DFT results

compound & system & functional & remark & shortest La–N distance among the neighbors of La and of its initial site [angstrom] & La–N stretching force constant for the nearest N among the neighbors of La and of its initial site [eV/Å²] & distance r(La–N) for the 2nd to 3rd nearest of the N atoms adjacent to La or to its site before relaxation [angstrom] & spring constant for stretching between lanthanum and each of the 2nd through 3rd closest nitrogen atoms adjacent to it or to its initial position [eV/Å²] & La–N distance (4th nearest N among the neighbors of La and of its original site) [angstrom] & La–N stretching force constant for the 4th nearest N among the neighbors of La and of its initial site [eV/Å²] \\
\hline
β-silicon nitride & La(Si) center, charge state -1, La relaxed off-center, resembling an interstitial–vacancy pair & PBEsol & its small supercell probably lowers the symmetry & 2.29 & 7.2 & 2.38 & 4.4 & 2.51 & 3.0 \\